| Compound | Space group | System | Theory | Remark | Result |
|---|---|---|---|---|---|
| RhCo(11-20) | #187 | 6.6 Å film | RPBE | - | work function 4.25 eV |
| W4MoC5 | Cm | - | vdW-DF-C09 | - | near-Fermi-level density of states (DOS, window half-width ≈ 0.4 eV) 0.180 states/eV per atom |
| Na2PdC2 | #164 | B dopant on a C site (BC), 1 in 12 | r2SCAN | doubtful | energy of substitution 1.66 eV |
| Sc2CO(10-10) | #166 | 3.7 Å film | LDA | - | near-Fermi-level density of states (DOS, window half-width ≈ 0.2 eV) 0.559 states/eV per atom |
| MgZnCl4 | #12 | 2D form, 2 layers | PBE+D3(BJ) | - | ionization potential (IP) 7.87 eV |
| CoNi2Cu | #25 | - | PBEsol | without LO-TO splitting | top zone-centre optical mode 290 cm-1 |
| La10Sn6ICl | #162 | - | LDA | doubtful: it includes the strain energy of another functional's geometry | formation energy referenced to the P63/mcm phases of La5Sn3I and La5Sn3Cl 4.265 meV per atom |
| FeNiB | Ima2 | (010) surface, 10.0 Å film | PBEsol | - | γ_surf 3.25 J m⁻² |
| ZrTaMo(010) | #65 | 13.9 Å film | PBE | - | γ_surf 1.77 J m⁻² |
| NaLaOSe | R3m | (11-20) surface, 8.0 Å film | PBE | - | ionization potential (IP) 4.64 eV |
| r-TiAl2 | - | - | LDA | - | near-Fermi-level density of states (DOS, window half-width ≈ 0.4 eV) 0.461 states/eV per atom |
| InGa2Sb3 | #119 | - | LDA | without LO-TO splitting | top zone-centre optical mode 213 cm-1 |
| cubic BN(110) | - | 7.7 Å film | PBEsol | - | ionization potential (IP) 6.62 eV |
| WVN2 | #194 | neutral vacant W site (Va_{W}), 32-atom cell | PBEsol | - | near-Fermi-level density of states (DOS, window half-width ≈ 0.4 eV) 0.255 states/eV per atom |
| Pt2Sn3(0001) | #194 | 19.5 Å film | PBEsol | - | mean nearest-neighbour distance 2.720 Å; geometric slab thickness excluding atomic radii 17.58 Å; minimum interatomic distance 2.679 Å |
| MgZnSi2O6 | #146 | - | optB88-vdW | - | calculated widest gap in the density of states around EF 4.731 eV; calculated E_LUMO − E_HOMO 4.731 eV |
| CdSb(010) | #61 | 4.1 Å film | r2SCAN | - | E_vac − E_CBM 3.52 eV |
| LiYGa4 | P-6m2 | (11-20) surface, 8.7 Å film | PBE | - | mean nearest-neighbour distance 2.721 Å; geometric slab thickness excluding atomic radii 7.184 Å; minimum interatomic distance 2.599 Å |
| Ti5Si3 | P63/mcm | Ge substituting for Si, 1 in 12 | PBEsol | - | energy of substitution 0.17 eV |
| MgCrO4(110) | #141 | 9.4 Å film | LAK | doubtful | calculated VBM–CBM gap 2.09 eV |
| Al2CTe | R3m | - | PBEsol | - | calculated E_LUMO − E_HOMO 0.000 eV; calculated widest gap in the density of states around EF 0.439 eV |
| hcp Pd | P63/mmc | neutral C interstitial, 36-atom cell, from the pure elements | PBEsol | - | energy of formation 0.28 eV |
| marcasite FeTe2 | Pnnm | (010) surface, 15.4 Å film | PBE | doubtful | work function 4.73 eV |
| VSe2 | P-3m1 | sheet, 1 layer | r2SCAN | not the ground state | near-Fermi-level density of states (DOS, window half-width ≈ 0.2 eV) 0.446 states/eV per atom; spin polarization near the Fermi level 38.12 %; largest atomic spin magnetic moment 1.168 μ_B |